formula  symmetry  system  theory  remark  result
amorphous Ga-Zn-O with Ga:Zn = 1:1  -  O atom (neighbours Ga at 1.86 Å (which has 4 O), Ga at 1.89 Å (4 O), Zn at 1.96 Å (4 O); 3.16 Å from the defect) at an O vacancy (charge +2; the missing O was bonded to 2 Ga and 1 Zn; nearest metals Zn at 2.7 Å, Ga at 2.7 Å, Ga at 3.1 Å, Zn at 3.7 Å and Ga at 3.8 Å), 1 eV broadening, energy scale calibrated to ZnO's measured peak  r2SCAN with a full core hole  such values missed their lab check; a learned potential made the glass  onset of the O K-edge absorption (where the cross-section reaches 0.25 Mb) 532.32 eV; centroid of the O K-edge absorption (over 528 to 548 eV) 538.45 eV; peak energy of the O K-edge absorption (1st of 4 peaks) 533.8 eV; peak energy of the O K-edge absorption (2nd of 4 peaks) 535.7 eV; peak energy of the O K-edge absorption (3rd of 4 peaks) 540.2 eV; peak energy of the O K-edge absorption (4th of 4 peaks) 542.8 eV
missing O atom near the interface of a GeO₂ film on Ge(001)  -  5.1 Å into the amorphous GeO2 from interface 2, total charge 0, reaction: Ge-Ge + a free H atom → Ge• + H-Ge, or a bridge of H  HISS  one path at one site in one model; the start is hardly a minimum; not checked against measurements  forward barrier 0.03 eV; reaction energy (final less initial state) -2.37 eV
an O vacancy with added F near the interface of orthorhombic Hf0.5Zr0.5O2(100) on amorphous SiO2  -  5.9 Å into the orthorhombic Hf0.5Zr0.5O2 from interface 1  hybrid DFT (HSE06)  one site in one model  net spin moment (charge state 0) 1 μB; length of the F atom's shortest bond, to Zr (charge state 0) 2.183 Å; intrinsic atomic orbital (IAO) charge of the F atom (charge state 0) -0.51 e; largest Hirshfeld spin of one atom, on Zr (charge state 0) 0.33 μB
amorphous In-Ga-O with In:Ga = 2:1  -  In atom (neighbours O at 2.04, 2.05, 2.10, 2.16 and 2.35 Å; nearest metal In at 3.07 Å; 2.32 Å from the defect) at interstitial H (charge +1; as a hydroxyl; nearest metals In at 2.3 Å, Ga at 2.4 Å, Ga at 2.7 Å, In at 3.0 Å and In at 3.2 Å)  DFT (r2SCAN)  not checked against measurements; a learned potential made the glass; without the cell's charged background, about 0.2 eV higher per unit of positive charge; with the core hole its sign may differ  initial-state In 1s binding-energy shift (relative to its element's mean in the defect-free film) -0.03 eV; initial-state In 1s binding-energy shift (relative to the same atom without the defect) 0.24 eV
α-quartz SiO₂  -  Al–Hf defect pair (Al_Si–Hf_Si), charge 0, spin 1/2, about C1 symmetry, nucleus: O with 1 Al at 1.79 Å and 1 Hf at 2.01 Å, with the most spin  DD-PBE0 on HSE06 geometries  HSE06, which gave the structure, may spread the hole too far  isotropic ¹⁷O hyperfine coupling a -58.2 MHz; axial ¹⁷O hyperfine coupling b (A∥ = a + 2b) -118 MHz; quadrupole coupling eQVzz/h of ¹⁷O -14.2 MHz; net spin on the atom (in its Voronoi cell) 0.794 electrons
W  Im-3m  solute Ru on the (110) surface, unreconstructed, with the step along [1-11], on the vicinal (5 4 -1) surface with terraces 11.6 Å wide, one Ru per 8.2 Å of step, with Ru in place of a top-layer W atom at the step's foot  DFT-PBEsol  -  height above the unrelaxed step edge -2.23 Å; offset from the unrelaxed step edge towards the lower terrace 1.32 Å; shortest Ru-W distance 2.63 Å
clean monoclinic HfO₂(001) slab  -  C atom (in C4H10Al; bonded to 2 H, C and Al, and to Hf of the surface) of reacted AlEt3 (split into C4H10Al (on Hf and O) and C2H5 (on Hf)), coverage 0.95 per nm²  r2SCAN+rVV10  the surface is metastable, as it has a lower form; other products may be lower  bond length C-H 1.10 Å; bond length C-C 1.54 Å; bond length C-Al 2.04 Å; bond length C-Hf (to the surface) 2.60 Å; height above the adsorbate-free surface's top heavy atom 1.8 Å
orthorhombic TiSi₂  Cmcm  substitutional Sb impurity at the Si site (Sb_Si), the lowest of the inequivalent sites, rich limits set by the pure elements or spontaneous vacancies, ignoring other compounds  DFT (r2SCAN)  not checked against measurements  solution energy (Ti-rich, Sb from bulk Sb) 0.94 eV; solution energy (Si-rich, Sb from bulk Sb) 1.65 eV
clean cubic TaN(100) in a distorted geometry  -  F atom (bonded to Ta of the surface) of adsorbed atomic F, coverage 0.65 per nm²  RPBE ΔSCF on r2SCAN+rVV10 geometries  its lab check passed, but had no case like this; the thin slab distorts; the surface is metastable, as it has a lower form; the slab is probably too thin, so it may be 0.4 eV off  core-level F 1s binding energy (from the Fermi level, calibrated to one measured line) 684.30 eV
reaction Al(Me-amd)(C2H5)* → Al(Me-amd)* + C2H5* on Al-terminated NiAl(100)  -  Me-amd: N,N'-dimethylacetamidinate  harmonic transition-state theory on optB88-vdW//rev-vdW-DF2  the same calculation in rev-vdW-DF2 missed its lab check on barriers; the barrier may be too low, as DFT didn't follow the whole path  log10 of the forward rate constant in s⁻¹ (200 °C) 0.5; log10 of the forward rate constant in s⁻¹ (300 °C) 2.5; log10 of the forward rate constant in s⁻¹ (400 °C) 3.9; log10 of the backward rate constant in s⁻¹ (300 °C, per site at unit coverages) 2.7
reaction CH₃C(O)OOH + Ge(GeH₃)₂(OGeH₃)₂ → CH₃COOH + Ge(GeH₃)(OGeH₃)₃ in aqueous solution  -  undissociated molecules at 1 mol/L in pure water, no explicit solvent  ωB97M-V/SMD//B3LYP-D4  checked against only a few measurements  Gibbs energy of reaction at 25 °C -382.6 kJ/mol; electronic energy of reaction -392.4 kJ/mol
orthorhombic Mo₂C  Pbcn  substitutional Zn impurity at the C site (Zn_C), rich limits set by the pure elements or spontaneous vacancies, ignoring other compounds  DFT (r2SCAN)  not checked against measurements  solution energy (Mo-rich, Zn from bulk Zn) 4.29 eV; solution energy (C-rich, Zn from bulk Zn) 4.80 eV
germanium–germanium bond cleavage of Ge(OGeH₃)₂(GeH₃)–GeH₃ by OH⁻ in water, modelling germanium under its native oxide  -  3 further explicit waters, etchant at 1 mol/L, associative path  ωB97M-V/C-PCM//B3LYP-D4  this method missed its lab check; the change with temperature is unreliable; ωB97M-V's barriers for Ge and SiGe are far above those from measured etch rates  log10 of the Eyring rate per bond in s⁻¹ (80 °C, 1 mol/L of etchant) 1.7
MeCp-precovered Ir(111) (1.9 ligands/nm²) with adsorbed CH₂CH₂OH  -  1.61 nm² cell  rev-vdW-DF2  this method missed its lab check on clean surfaces; the clean surface's cell may differ in width  change in adsorption energy from the clean surface (positive if weaker) 0.22 eV
wurtzite AlN  P6₃mc  Mg–Ti defect pair (Mg_Al–Ti_Al), charge +1, spin 1/2, about Cs symmetry, nucleus: Al with 4 N at 1.89 Å, 2.87 Å from the atom with the most spin  r2SCAN on HSE06 geometries  rough, as it's sensitive to the k-mesh; the isotropic part lacks core polarization  isotropic ²⁷Al hyperfine coupling a 6.01 MHz; axial ²⁷Al hyperfine coupling b (A∥ = a + 2b) 0.40 MHz
excess Ir atom in non-crystalline Al₂SiO₅  -  charge 0, mean over cells' lowest sites  DFT (r2SCAN)  a learned potential made the glass  Bader charge of Ir -0.29 e; net spin moment 1 μB
zircon (ZrSiO₄)  -  La–La defect pair (La_Zr–La_Zr), charge -1, spin 1/2, about Cs symmetry, nucleus: O with 1 Si at 1.62 Å and 2 La at 2.39 to 2.41 Å, with the most spin  hybrid DFT (HSE06)  -  isotropic ¹⁷O hyperfine coupling a -27.1 MHz; axial ¹⁷O hyperfine coupling b (A∥ = a + 2b) -69.5 MHz; quadrupole coupling eQVzz/h of ¹⁷O -7.82 MHz; field-gradient asymmetry η 0.62; net spin on the atom (in its Voronoi cell) 0.432 electrons; net s spin on the atom (in its PAW sphere) 0.007 electrons
gas-phase reaction of TaI₅ with (CH₃)₃CNH₂ to form Ta((CH₃)₃CNH)I4 by proton transfer and HI elimination  -  -  ωB97M-V//ωB97X-D3(BJ)  this method missed its lab check on transition metals' reaction enthalpies  reaction enthalpy at 298 K -10.1 kJ/mol; Gibbs energy of reaction at 100 °C and 1 bar -1.8 kJ/mol; Gibbs energy of reaction at 200 °C and 1 bar 0.7 kJ/mol; Gibbs energy of reaction at 300 °C and 1 bar 3.1 kJ/mol; Gibbs energy of reaction at 400 °C and 1 bar 5.4 kJ/mol
rutile GeO2  P42/mnm  Si on Ge's site next to a vacancy of O, in its lowest form at each charge  DD-r2SCAN  not checked against measurements  transition level above valence band (+2/0) 3.38 eV; pressure coefficient of the transition level's height above the valence band (+2/0) -2 meV/GPa; pressure coefficient of the transition level's depth below the conduction band (+2/0) 54 meV/GPa
hydrolytic Si–N bond cleavage in the silicon nitride model cluster Si(NHSiH₃)₂F–NHSiH₃ by water with CH₃COOH assistance in the aqueous phase  -  3 further explicit waters, etchant at 1 mol/L, associative path  PBE0-D3(BJ)/SMD//B3LYP-D4  this method missed its lab check  Gibbs energy of the fourth transition state relative to the separated reactants (Si-N breaks, 25 °C) 19.9 kJ/mol; Gibbs energy of the product complex relative to the separated reactants (25 °C) -11.3 kJ/mol
otherwise clean 2×1-reconstructed Si₀.₅Ge₀.₅(001)  -  reaction Cl* + H* → HCl(g) (recombinative desorption) at the two atoms of one dimer (Si-Cl and Si-H), 2.46 nm² cell  transition-state theory on r2SCAN+rVV10  this method missed its lab check on barriers; a lower path may exist; one random arrangement of the alloy; the saddle may be that of another motion  log10 of the rate constant of crossing the barrier in s⁻¹ (400 °C) -6.4; log10 of the rate constant of crossing the barrier in s⁻¹ (600 °C) -1.5; log10 of the rate constant of crossing the barrier in s⁻¹ (800 °C) 1.6; log10 of the rate constant of crossing the barrier in s⁻¹ (1000 °C) 3.7
reaction ScCp2Cl* → Sc(cyclo[CCHCHCHCH])CpCl* + H* on Sc/Si-terminated ScSi(010) (axes c < a < b)  -  -  harmonic transition-state theory on r2SCAN+rVV10//rev-vdW-DF2  the same calculation in rev-vdW-DF2 missed its lab check on barriers  log10 of the forward rate constant in s⁻¹ (200 °C) 7.6; log10 of the forward rate constant in s⁻¹ (300 °C) 8.6; log10 of the forward rate constant in s⁻¹ (400 °C) 9.3; log10 of the backward rate constant in s⁻¹ (300 °C, per site at unit coverages) 2.4; log10 of the reaction probability per collision from the gas (300 °C) 0.0
amorphous In-Zn-O with In:Zn = 5:1  -  In atom (bonded to 5 O; 3.48 Å from the defect) at an O vacancy holding two H (charge 0; as two H on metals; the missing O was bonded to 2 In and 1 Zn; nearest metals Zn at 1.9 Å, In at 2.2 Å, In at 2.4 Å, Zn at 3.2 Å and In at 3.4 Å)  DFT (r2SCAN)  such values missed their lab check, which had only other elements; a learned potential made the glass; the structure isn't a minimum in HSE06  quadrupole coupling C_Q of ¹¹⁵In 309 MHz; field-gradient asymmetry η 0.58
interstitial O₂ molecule in a-InGaZnO of composition In:Ga:Zn = 3:1:2  -  mean over sites beside voids  HSE06 (relaxed in HSE06)  a learned potential made the glass; not checked against measurements, and a related check on crystals missed  effective correlation energy U 0.13 eV
cubic Ni  Fm3̄m  {100}-microfaceted close-packed step (A step) on the (111) surface, unreconstructed, one layer high, from the vicinal (112) surface with terraces 5.7 Å wide, for the Ni atom with 10 neighbours within 2.94 Å  DFT-PBEsol  -  outward displacement from the bulk site (normal to the vicinal surface) 0.05 Å; mean change in its bond lengths from the bulk 0.0 %; centre of its occupied d states (relative to the Fermi level) -1.88 eV; atomic magnetic moment 0.67 μB
the reaction SiH3CH3* → SiH2CH3* + H* on Si-terminated NbSi2(10-12) precovered with 13.7 Si per nm²  -  1.53 nm² cell  r2SCAN+rVV10//rev-vdW-DF2  the same calculation in rev-vdW-DF2 missed its lab check on clean surfaces' barriers; the layer has a lower arrangement that the search missed  activation barrier from the adsorbed reactant 0.60 eV; reverse activation barrier from the separately adsorbed products 1.64 eV; energy of the transition state relative to the gas-phase reactant 0.24 eV
Sn-doped BP (F-43m, 3.12% of B sites substituted, 1.3×10²¹ cm⁻³)  -  periodic array of neutral dopants, at the undoped r2SCAN lattice, no spin-orbit coupling  HSE06 on r2SCAN geometries  this method missed its lab check  optical effective mass (undoped host with as many electrons in rigid bands) 0.410 m_e; unscreened plasma energy (undoped host with as many electrons in rigid bands) 2.12 eV
beta-Ga₂O₃  -  substitutional Se impurity at the O site (Se_O), on the O site with 4 Ga neighbours at a mean 2.01 Å, net spin 1 μB at charge +5 and 0 μB at charge +4  hybrid DFT (HSE06)  it has rearranged away from the named sites; one charge is never the lowest (negative U); an unsure charge correction; from an extrapolated curve; such barriers missed their lab check, and real ones can be far lower  classical capture barrier from the configuration-coordinate curves (electron capture at charge +5) 0.77 eV
gaseous CoOCl2  -  name: dichlorooxocobalt  G0W0@ωB97X-D3(BJ)//ωB97X-D3(BJ)  not checked against measurements  binding energy of occupied level 1 (counted from the highest, with levels of like energy grouped) 11.6 eV; binding energy of occupied level 2 (counted from the highest, with levels of like energy grouped) 11.7 eV; binding energy of occupied level 3 (counted from the highest, with levels of like energy grouped) 12.0 eV; binding energy of occupied level 4 (counted from the highest, with levels of like energy grouped) 12.0 eV; binding energy of occupied level 5 (counted from the highest, with levels of like energy grouped) 12.3 eV; binding energy of occupied level 6 (counted from the highest, with levels of like energy grouped) 12.3 eV
the gas-phase protolysis Si(CH3)3(N(CH3)2) + HBr → SiBr(CH3)3 + HN(CH3)2  -  -  PBE0-D3(BJ)//ωB97X-D3(BJ)  the same calculation in ωB97M-V missed its lab check on activation energies  transition-state enthalpy at 298 K (relative to the separated reactants, singlet path, step 2 of 2) -2.5 kJ/mol
antipolar orthorhombic (Pbca) ZrO2 with Mg on 3.12% of the cation sites and Nb on 6.25% of the cation sites  -  stress-free, one quasi-random Zr29Nb2MgO64 cell  DFT (r2SCAN)  not checked against measurements  energy relative to the polar Pca21 phase -8.5 meV per formula unit
amorphous Ga-Zn-O with Ga:Zn = 5:1  -  O atom (neighbours Ga at 1.87 Å (which has 4 O), Ga at 1.95 Å (5 O), Ga at 2.00 Å (4 O); 1.79 Å from the defect) at an O vacancy with one H 2.9 Å away (charge 0; as H on metal; the missing O was bonded to 3 Ga; the metals nearest to the vacant site are Ga at 1.7 Å, Ga at 1.8 Å, Ga at 2.2 Å, Ga at 3.4 Å and Ga at 3.4 Å)  LAK on r2SCAN geometries  not checked against measurements; a learned potential made the glass; this form is never the stable one in HSE06  isotropic ¹⁷O hyperfine coupling -74.2 MHz; principal ¹⁷O hyperfine value (smallest in size) -61.2 MHz; principal ¹⁷O hyperfine value (middle in size) -61.8 MHz; principal ¹⁷O hyperfine value (largest in size) -99.7 MHz